Computed values

[r2SCAN] SnGe3C in Imm2: V/N = 18.7 Å³ per atom
[PBEsol] monoclinic BaCa3Ge4O12 in Pm, #6: computed lowest direct band-gap energy E_dir = 1.535 eV
[PBEsol] trigonal GeSi5 in P-3m1, #164 (remark: doubtful: the gap is so narrow that the bands may be inverted): hole effective mass m_h* harmonically averaged over directions = 0.188 mₑ
[PBEsol] trigonal NaRuS2 in P-3m1, #164: elastic Debye temperature θ_D = 337.2 K
[PBEsol] LuNi2 Laves phase in Fd-3m: computed band gap = 0.00 eV
[HSE06] MgCdY6Zn4 in P4/mmm: computed band gap = 0.00 eV
[PET-OMat-S (machine-learned potential)] cubic TiPdNiGa in F-43m, #216: lowest q = 0 optical phonon frequency ν_opt (minus sign if imaginary) = 78.06 1/cm
[HSE06] FeIrN4 in P21212: V/N = 8.2 Å³ per atom
[PBEsol] HfNb2Sn in P21/m: density of states within about 0.2 eV of the Fermi energy = 0.841 states/eV per atom
[HSE06] orthorhombic W2Mo3Ni in Pmmm, #47: computed band gap = 0.00 eV
[PBEsol] Cu2CoSnS4 in Fmm2: largest atomic spin magnetic moment = 1.842 μB
[r2SCAN] tetragonal V5Se4 in I4/m, #87, (001) in-plane biaxial strain of +0.75%: ΔE vs. the undeformed cell = 1.173 meV/atom, mean in-plane normal stress in the tension-positive convention = 1.764 GPa
[SCAN+rVV10] Hf4ZrS8Te2 in C2/m, at 1 GPa: density of states within about 0.4 eV of the Fermi energy = 0.164 states/eV per atom
[PBEsol] trigonal ZnCdSeTe in P3m1, #156 (remark: doubtful: the k-mesh, or the interpolation on it, may be too coarse): static dielectric constant κ = 11.2
[PBEsol] Y3NbO7 in Cmcm, +0.8% biaxial strain in the (001) plane: V/N = 12.9 Å³ per atom
[MACE-MPA-0 (machine-learned potential)] LaFeCuAl5 in Imm2: VRH shear modulus G = 53.00 GPa, E_Hill = 133.7 GPa, Poisson's ratio (Voigt–Reuss–Hill average) = 0.262, isotropic aggregate V_P = 5.927 km/s, speed of sound (shear waves, polycrystal) = 3.367 km/s, elastic Debye temperature θ_D = 429.6 K
[PET-MAD-S 1.6 (machine-learned potential)] K2NaLaF6 in I4/m: lowest q = 0 optical phonon frequency ν_opt (minus sign if imaginary) = -68.36 1/cm
[HSE12+SOC] orthorhombic Ca2Al3Ga5 in Amm2, #38: density of states within about 0.2 eV of the Fermi energy = 0.189 states/eV per atom
[PET-OMat-S (machine-learned potential)] orthorhombic TiTa in Pmmn, #59, in the TiMo lattice: compression modulus = 180 GPa
[HSE06@PBE] InSbSiTe4, ultrathin sheet, in the InSbGeTe4 lattice: computed lowest direct band-gap energy E_dir = 0.686 eV
[r2SCAN] triclinic C24H56BiI9N4 in P-1, #2, +3% strain applied along the [010] axis (remark: doubtful: the cell isn't fully relaxed): electron effective mass m* = 6.17 mₑ
[r2SCAN] tetragonal USbBi in P4/nmm, #129, (100) in-plane biaxial strain of +3.6% (remark: doubtful: the cells may be in different spin or electronic states, so their differences needn't come from the stated change): V/N = 30.7 Å³ per atom
[LDA] hexagonal MoRuSi in P-6m2, #187, in the MoRuGe lattice: computed band gap = 0.00 eV
[PBEsol] MgAl2SnO6 in P-3m1 (remark: doubtful: the gap is so narrow that the bands may be crossed or inverted): computed band gap = 0.14 eV